Li3Sb (lithium antimonide) (space group #225) / DFT (PBE) / harmonic mean of the directional hole effective masses: 0.285 m_e
Hf4AlN3 (hafnium aluminum nitride) (space group #194) / PET-OMat-S (machine-learned potential) (remark: without LO-TO splitting) / ω_max(Γ): 537 cm⁻¹
NaPd3 intermetallic (space group #139), (001) biaxial strain, ε = +2% / DFT (LDA) / DOS near EF (about ±0.2 eV): 1.254 states/eV per atom / Fermi velocity averaged over the Fermi surface: 1.879 10⁵ m/s
NbSiC2 (space group P3m1) / PET-MAD-S 1.6 (machine-learned potential) / V/N: 12.3 Å^3/atom
In4TeSe2S (space group #156) / PBE+D3(BJ) (remark: doubtful: the gap is so narrow that the bands may be inverted) / me*: 0.06 m_e
La3Si2 (lanthanum silicide) (space group #127) / PET-OMat-S (machine-learned potential) / E_form: -0.63 eV atom⁻¹
Ag5CuSb2 (space group Pm) / PET-MAD-S 1.6 (machine-learned potential) (remark: without LO-TO splitting) / ω_max(Γ): 147 cm⁻¹
In2Ga3P5 (space group R3m), -0.75% biaxial strain in the (0001) plane / PET-OMat-S (machine-learned potential) / V/N: 22.8 Å^3/atom
SnSi3C2Ge2 (space group #25) / DFT (PBE) / DOS near EF (about ±0.2 eV): 0.222 states/eV per atom
PtSe2 (platinum selenide), freestanding sheet / DFT (PBEsol) / lowest q = 0 optical phonon frequency ν_opt (minus sign if imaginary): 178.6 cm⁻¹
rock-salt TiN (space group Fm-3m) / GFN1-xTB (tight binding) / G_Hill: 103.6 GPa / E_VRH: 271.4 GPa / elastic stiffness c11: 376.9 GPa / elastic stiffness c12: 167.8 GPa / elastic stiffness c44: 103.0 GPa / Poisson's ratio νH in the Hill approximation: 0.309 [experimental value: shear modulus = 192 GPa (cubic), Young's modulus = 440 GPa, C11 = 625 GPa (cubic), C12 = 165 GPa (cubic), C44 = 170 GPa (cubic), Poisson's ratio = 0.25]
Ga2In2Se3Te (space group #156), ε_biax = -2.4% in the (0001) plane, all other strains zero / PBE0@PBE / calculated lowest direct bandgap: 2.020 eV
Ba2CeRuO6 (barium cerium ruthenium oxide) (space group #225) / SevenNet-0 (machine-learned potential) / bulk modulus K: 127 GPa
HfPtSi (hafnium platinum silicide) (space group #216) / GW (G0W0@PBE) / calculated lowest direct bandgap: 2.433 eV
Mo3ReS6Se2 (space group P3m1) / PBE+D3(BJ) / E_form: -0.78 eV atom⁻¹
Te (space group #221), (001) biaxial strain, ε = -2% / rSCAN / DOS near EF (about ±0.2 eV): 0.536 states/eV per atom / Fermi velocity averaged over the Fermi surface: 15.85 10⁵ m/s / E_strain: 9.837 meV atom⁻¹ / ⟨σ∥⟩ (tension positive): -2.100 GPa
SrGeCO (space group #160) / DFT (PBE) / DOS near EF (about ±0.2 eV): 1.312 states/eV per atom / Fermi velocity averaged over the Fermi surface: 1.529 10⁵ m/s
YNbO4 (yttrium niobium oxide) (space group #14), -1.2% [001] uniaxial strain / DFT (PBE) (remark: doubtful: the differences between the cells may be largely numerical noise or rounding) / me*: 0.69 m_e
Fe3Co4 intermetallic (space group #166), +1.6% [11-20] uniaxial strain / SevenNet-0 (machine-learned potential) / E_strain: 1.326 meV atom⁻¹ / σ_uniaxial (tensile > 0): 2.399 GPa
Al3NO3 (space group #166) / DFT (PBEsol) / E_form: -2.60 eV atom⁻¹
GeMgO2 (space group #11), constrained to the SnMgO2 lattice / DFT (r2SCAN) / harmonic mean of the directional hole effective masses: 1.186 m_e
α-FeSO4 (space group Cmcm), +2.4% uniaxial strain along [100], other dimensions held / PBE+U / maximum local spin moment: 3.617 μB [experimental value: unstrained FeSO4 (orthorhombic, Cmcm): ordered moment = 4.1 μB (for Fe, 4.2 K)]
InGaSSe (space group P-6m2), +1.5% biaxial strain in the (0001) plane, other dimensions held / PBE+D3(BJ) / calculated band-gap energy: 0.38 eV
WMo2N3 (space group P-3m1) / DFT (PBEsol) / V/N: 9.9 Å^3/atom